Calculations on C₆H₁₈F₄O₂P₂Si [P2₁/c] with r2SCAN+rVV10 yield an electron density of states mass of 0.63 m_e, an effective density of conduction states at 300 K of 1.3e+19 per cm³, a distance to the next conduction band of 0.54 eV, a hole mass of 29 m_e, a hole density of states mass of 16 m_e and an effective density of valence states at 300 K of 1.6e+21 per cm³.
Calculations on ZnSeO₄ (zinc selenate) [I-4] with DFT-r2SCAN yield an electron density of states mass of 0.57 m_e, an effective density of conduction states at 300 K of 1.1e+19 per cm³, a distance to the next conduction band of 4.13 eV, a hole mass of 6.4 m_e, a hole density of states mass of 17 m_e and an effective density of valence states at 300 K of 1.7e+21 per cm³.
With r2SCAN+U, we obtain for PuFePbO₅ [C2/c] an electron density of states mass of 23 m_e, an effective density of conduction states at 300 K of 2.7e+21 per cm³, a distance to the next conduction band of its spin of 0.00 eV, a hole mass of 7.6 m_e, a hole density of states mass of 10 m_e and an effective density of valence states at 300 K of 8.2e+20 per cm³.
Calculations on Mg₃YP₃ [P6₃/mmc] with DFT-r2SCAN yield an electron density of states mass of 1.7 m_e, an effective density of conduction states at 300 K of 5.5e+19 per cm³, a distance to the next conduction band of 0.00 eV, a hole mass of 0.70 m_e, a hole density of states mass of 2.0 m_e and an effective density of valence states at 300 K of 7e+19 per cm³.
Calculations on BaTi2F11 [Ima2] with DFT-r2SCAN yield an electron density of states mass of 21 m_e, an effective density of conduction states at 300 K of 2.4e+21 per cm³, a distance to the next conduction band of its spin of 0.00 eV, a distance to the conduction bottom of the other spin of 3.40 eV, a hole mass of 10 m_e and a hole density of states mass of 8.9 m_e.
With r2SCAN+rVV10, we obtain for C₇H₁₃IO₅ [C2] an electron density of states mass of 10 m_e, an effective density of conduction states at 300 K of 8.4e+20 per cm³, a distance to the next conduction band of 0.07 eV, a hole mass of 6.9 m_e, a hole density of states mass of 5.1 m_e and an effective density of valence states at 300 K of 2.9e+20 per cm³.
Calculations on BaZrP₂O₈ [P-3] with DFT-r2SCAN yield an electron density of states mass of 5.4 m_e, an effective density of conduction states at 300 K of 3.2e+20 per cm³, a distance to the next conduction band of 0.04 eV, a hole mass of 6.5 m_e, a hole density of states mass of 14 m_e and an effective density of valence states at 300 K of 1.3e+21 per cm³.
Calculations on C₁₁H₁₅NO₄ [P2₁] with r2SCAN+rVV10 yield an electron density of states mass of 8.2 m_e, an effective density of conduction states at 300 K of 5.9e+20 per cm³, a distance to the next conduction band of 0.00 eV, a hole mass of 15 m_e, a hole density of states mass of 9.4 m_e and an effective density of valence states at 300 K of 7.3e+20 per cm³.
Calculations on LiSbS₂ [C2/c] with DFT-r2SCAN yield an electron density of states mass of 1.1 m_e, an effective density of conduction states at 300 K of 2.9e+19 per cm³, a distance to the next conduction band of 0.00 eV, a hole mass of 0.26 m_e, a hole density of states mass of 0.28 m_e and an effective density of valence states at 300 K of 3.8e+18 per cm³.
Calculations on AlGaTeO₆ [P4₂nm] with DFT-r2SCAN yield an electron density of states mass of 0.35 m_e, an effective density of conduction states at 300 K of 5.2e+18 per cm³, a distance to the next conduction band of 1.35 eV, a hole mass of 1.5 m_e, a hole density of states mass of 1.4 m_e and an effective density of valence states at 300 K of 4.2e+19 per cm³.
With r2SCAN+U+rVV10, we obtain for VCd₂CsCl₈ [P-1] an electron density of states mass of 6.2 m_e, an effective density of conduction states at 300 K of 3.9e+20 per cm³, a distance to the next conduction band of its spin of 1.19 eV, a hole mass of 18 m_e, a hole density of states mass of 11 m_e and an effective density of valence states at 300 K of 9.2e+20 per cm³.
Calculations on Tl3Pu2TiTe6 [C2/m] with r2SCAN+rVV10 yield an electron density of states mass of 4.8 m_e, an effective density of conduction states at 300 K of 2.6e+20 per cm³, a distance to the next conduction band of its spin of 0.00 eV, a distance to the conduction bottom of the other spin of 0.78 eV, a hole mass of 0.51 m_e and a hole density of states mass of 0.29 m_e.